gas-phase reaction Mg(SiH3)2 → Mg(SiH3) + SiH3 | PBE0-D3(BJ) | Mg-Si bond distance to the departing ligand in the reactant complex 2.580 Å | total Mayer-Wiberg bond order to the leaving ligand 0.56 | relaxed force constant of the dissociating bond 95 N/m | q_Bader(LG), reactant (LG = leaving group) -0.70 e | vertical electronic dissociation energy (unrelaxed fragments) 247 kJ mol⁻¹